Computed values

Task: estimate the SevenNet-l3i5 (machine-learned potential) result for TaWAl10 in P312.
Answer: lowest optical phonon at the zone centre (negative if imaginary) 75.20 cm⁻¹

Task: estimate the PET-OMAD-S+D3(BJ) (machine-learned potential) result for In4PAs3 in Cmm2.
Answer: lowest optical phonon at the zone centre (negative if imaginary) 47.68 cm⁻¹

Q: What does PBEsol give for ScV₂N₂Br in P6̄m2?
A: The volume is 12.6 Å³ per atom.

Q: What does r2SCAN give for Hf₂N₂O in P3̄m1?
A: The density is 11.36 g/cm³, the mean distance to the nearest neighbour is 2.151 Å, the lattice constant a is 3.489 Å, the lattice constant c is 5.561 Å and the mean distance from the O site to its 12 nearest neighbours is 2.641 Å.